Calculated properties

With SevenNet-0 (machine-learned potential), we obtain for cubic intermetallic VZn3 (space group Pm-3m, no. 221) a formation energy per atom of -0.04 eV/atom. With DFT-LDA, we obtain for monoclinic molybdenum rhenium sulfide (MoReS4) (space group Cm, no. 8) (remark: doubtful: it includes the strain energy of another functional's geometry) a formation energy per atom of -0.79 eV/atom. As measured, ISbSe (Pnma) has a formation enthalpy of -22.3 kcal/mol (vapour pressure measurement). With SevenNet-0+D3(BJ) (machine-learned potential), we obtain for orthorhombic ISbSe (space group Pnma, no. 62) a formation energy per atom of -0.50 eV/atom. Calculations on orthorhombic magnesium tin oxide (MgSn3O4) (space group Pmm2, no. 25) with DFT-LDA (remark: doubtful: it includes the strain energy of another functional's geometry) yield a formation energy per atom of -1.77 eV/atom. Calculations on rhombohedral gallium aluminum indium oxide (Ga2AlInO6) (space group R3, no. 146) with SevenNet-l3i5 (machine-learned potential) yield a formation energy per atom of -2.01 eV/atom. Experimentally, O2Si (P42/mnm) has a formation enthalpy of -874.4 kJ/mol, or -3.0207 eV/atom (stishovite, 298 K). Calculations on rutile-type O2Si with DFT-LDA (remark: doubtful: it includes the strain energy of another functional's geometry) yield a formation energy per atom of -3.06 eV/atom. With PET-OMAD-S (machine-learned potential), we obtain for rhombohedral Mg4N8SiSn3 (space group R3m, no. 160) a formation energy per atom of -0.48 eV/atom. Calculations on MgZn4S5 (space group R3m) with PET-OMat-S (machine-learned potential) yield a formation energy per atom of -0.93 eV/atom. Calculations on tetragonal intermetallic TaTiRu2 (space group P4/mmm, no. 123) with DFT (PBE) yield a formation energy per atom of -0.54 eV/atom. With DFT (PBEsol), we obtain for monoclinic intermetallic Fe5Pt3Ni4 (space group Pm, no. 6) a formation energy per atom of -0.12 eV/atom. With LAK, we obtain for Ga5AlP5As (space group Pm) (remark: doubtful: it includes the strain energy of another functional's geometry) a formation energy per atom of -0.56 eV/atom. Calculations on Hf5TiMo2N4 (space group C2) with rSCAN (remark: doubtful: it includes the strain energy of another functional's geometry) yield a formation energy per atom of -1.16 eV/atom.